Task: estimate the GGA-PBEsol result for TiV3Co4Si4 [Pm] (+1.6% uniaxial strain along [100]).
Answer: calculated band gap Eg 0.00 eV

Task: estimate the DFT-LDA result for SnSiS4 [I-4, tetragonal] (on the lattice of SnGeS4).
Answer: calculated lowest direct bandgap 2.137 eV

Task: estimate the GGA-PBEsol result for Sr2HfZrO6 [P4/mmm] (on the lattice of Ba2HfZrO6).
Answer: frequency of the lowest Γ-point optical mode (negative values denote imaginary frequencies) -71.49 cm-1, average high-frequency dielectric constant 4.546, direction-averaged n(0) 2.132 and optical anisotropy Δn (ne − no) -0.002

Task: estimate the GGA-PBE result for Sc2InN3 (scandium indium nitride) [Immm, orthorhombic].
Answer: calculated band gap Eg 1.15 eV

Q: What does GGA-PBEsol give for HfZrO4 (hafnium zirconium oxide) [P21, monoclinic] (remark: doubtful)?
A: The hole effective mass mh* harmonically averaged over directions is 2.622 mₑ.

Task: estimate the GGA-PBE result for GaAlP2 [R3m] (+3.6% shear strain between [0001] and [1-100]) (remark: doubtful: the cell may not be fully relaxed).
Answer: strain energy Es 3.577 meV per atom and shear stress component 1.321 GPa

Q: What does GGA-PBEsol give for YLuAl2O6 [P-3m1] (+1.2% uniaxial strain along [0001])?
A: The hole effective mass mh* harmonically averaged over directions is 1.235 mₑ, the strain energy Es is 0.847 meV per atom and the σ_uniaxial (tensile > 0) is 2.075 GPa.

Task: estimate the GGA-PBEsol result for WB4 [Immm] (+0.75% biaxial strain in the (001) plane).
Answer: frequency of the lowest Γ-point optical mode (negative values denote imaginary frequencies) 303.6 cm-1